Mn2FeGe5 (space group P-4n2) by DFT (r2SCAN) → site-resolved magnetic moment (Fe) -2.05 Bohr magnetons
orthorhombic SrMgAuGa$_{2}$ (space group No. 44) by DFT (r2SCAN) → atomic volume 22.1 A^3/atom
monoclinic Co$_{2}$(TeO$_{3}$)Cl$_{2}$ (space group No. 11) by r²SCAN+U+rVV10 → C46 -0.3 GPa
TaVMn2 (space group P4/mmm) by DFT (r2SCAN) → mean atoms-in-molecules (AIM) charge on Ta 0.69 e, mean atoms-in-molecules (AIM) charge on V 0.83 e, mean atoms-in-molecules (AIM) charge on Mn -0.76 e
monoclinic RbAcMnSe$_{3}$ (space group No. 11) by r²SCAN+rVV10 → abs(m$_{spin}$) on Mn (SOC) 4.14 Bohr magnetons
triclinic Fr$_{2}$Hg$_{3}$Ge$_{2}$S$_{8}$ (space group No. 2) by r²SCAN+rVV10 → Ge–S nearest-neighbor distance 2.21 Å, Hg–S nearest-neighbor distance 2.35 Å, Fr–S nearest-neighbor distance 3.60 Å
orthorhombic NaAg$_{2}$Br$_{4}$ (space group No. 74) by r²SCAN+rVV10 → atomic volume 25.2 A^3/atom
monoclinic BaFeN$_{2}$ (space group No. 15) by DFT (r2SCAN) → Ba-site V$_{zz}$ 10.9 ×10²¹ V/m², asymmetry parameter η of the Ba EFG tensor 0.54, magnitude of the Ba quadrupole coupling constant 62.1 MHz, max. NQR freq. (Ba) 32.5 MHz, Fe-site V$_{zz}$ -2.29 ×10²¹ V/m², asymmetry parameter η of the Fe EFG tensor 0.13
monoclinic La$_{2}$AgZn$_{2}$ (space group No. 12) by DFT (r2SCAN) → ε$_{2}$ at 3 eV excluding the intraband (Drude) term 7.1, ε$_{2}$ at 5 eV excluding the intraband (Drude) term 4.8
orthorhombic Fe$_{6}$CoIr (space group No. 65) by DFT (r2SCAN) → wavelength of the reflectance dip 410 nm, dip reflectivity R$_{dip}$ 51 %
Sc2MoRu5B2 (space group P4/mbm), 99Ru Mössbauer spectrum by DFT (r2SCAN) → average Mössbauer isomer shift (IS) referenced to ruthenium metal -0.11 mm/s
hexagonal La$_{2}$AgAuSi$_{2}$ (space group No. 187) by DFT (r2SCAN) → occupation n_5d per La atom 2.0, occupied La 5d band center relative to the Fermi level -2.70 eV, occupation n_4f per La atom 0.2, occupied La 4f band center relative to the Fermi level -1.92 eV, occupation n_4d per Ag atom 9.7, occupied Ag 4d band center relative to the Fermi level -5.59 eV
Au6ZnGa (space group P-1) by DFT (r2SCAN) → ⟨ε$_{2}$^inter⟩ (800–2500 nm) 52
tetragonal Ba2YCu3O6 (space group P4/mmm) by DFT (r2SCAN) → compression modulus 105 GPa; vs lab value: bulk modulus = 125 GPa (tetragonal, high-pressure X-ray diffraction)
rhombohedral BaPtZn$_{2}$ (space group No. 166) by DFT (r2SCAN) → bulk resistivity times mean free path along the axis where the product is largest 44.3 ×10⁻¹⁶ Ω m²
orthorhombic AgZnAl (space group No. 44) by DFT (r2SCAN) → occupation n_4d per Ag atom 9.8, occupied Ag 4d band center relative to the Fermi level -5.92 eV, occupation n_3d per Zn atom 10, occupied Zn 3d band center relative to the Fermi level -8.00 eV, occupation n_3p per Al atom 2.8, occupied Al 3p band center relative to the Fermi level -4.05 eV